First-principles data

MnAlB in Cmmm, #65 was studied in r2SCAN, where its E_form equals -0.27 eV/atom. Ca2Cu3As in R-3m was studied in PET-OMat-S (machine-learned potential), where its E_form equals -0.31 eV/atom. Within MACE-MPA-0 (machine-learned potential), Au2ScInS4 in P2221, #17 is found to have an E_form of -0.63 eV/atom. C4H9NO2S in P-1, #2 was studied in rVV10 (remark: doubtful: the cell isn't fully relaxed), where its E_form equals -0.45 eV/atom. Within PET-MAD-S 1.6 (machine-learned potential), Pb2GeTe3 in Immm, #71 is found to have an E_form of -0.32 eV/atom. MoSn2S4Se2 in P-3m1, #164 was studied in LDA (remark: doubtful: it includes the strain energy of another functional's geometry), where its E_form equals -0.43 eV/atom. Nb3CoBi in P21/m, #11 was studied in r2SCAN, where its E_form equals 0.06 eV/atom. Within BEEF-vdW, Sc8FeCu2 in C2/m, #12 (remark: doubtful: it includes the strain energy of another functional's geometry) is found to have an E_form of -0.13 eV/atom. Within MS-PBEl, Pd3Pt3Ge8 in P2/m, #10 (remark: doubtful: it includes the strain energy of another functional's geometry) is found to have an E_form of -0.42 eV/atom. Within SevenNet-l3i5 (machine-learned potential), carbon dioxide (CO2) in Fm-3m, #225 (remark: doubtful: it includes the strain energy of another functional's geometry) is found to have an E_form of 2.07 eV/atom. LiYRhSb in F-43m, #216 was studied in AM05, where its E_form equals -0.84 eV/atom. Within PBEsol, InCuS in Pnma is found to have an E_form of -0.23 eV/atom. Within r2SCAN, MgSn2Bi2 in Cmc21, #36 (remark: doubtful: it includes the strain energy of another functional's geometry) is found to have an E_form of 0.03 eV/atom. Within mBEEF, BaAg2SiSe4 in I-42m, #121 is found to have an E_form of -0.88 eV/atom. GeBiTe3 in P-31m, #162 was studied in r2SCAN (remark: doubtful: it includes the strain energy of another functional's geometry), where its E_form equals -0.20 eV/atom. Within PBEsol, PbSnMgTe3 in Imm2, #44 is found to have an E_form of -0.47 eV/atom. C10H10I4N2Pt in C2/m, #12 was studied in r²SCAN+D3(BJ), where its E_form equals -0.18 eV/atom. Ag12InSn2 in I4/m, #87 was studied in r2SCAN, where its E_form equals 0.00 eV/atom. Within PET-OMat-S (machine-learned potential), K2H2Te in C2/c, #15 is found to have an E_form of -0.64 eV/atom. Within MACE-MPA-0 (machine-learned potential), Ta5V3N8 in Amm2, #38 is found to have an E_form of -1.05 eV/atom. Within HSE06, Pb5CdSe3Te3 in P3m1, #156 is found to have an E_form of -0.52 eV/atom. In experiments on CaO6Cl2 (phase not stated), the formation enthalpy is -757 kJ/mol (single crystal, 298 K). Within r2SCAN, CaO6Cl2 in C2/c, #15 (remark: doubtful) is found to have an E_form of -0.80 eV/atom. Ba2Hf13O22 in Cmce, #64 was studied in r2SCAN (remark: doubtful), where its E_form equals -3.17 eV/atom. Within HSE06, Rh7Ag in Fm-3m, #225 is found to have an E_form of 0.16 eV/atom.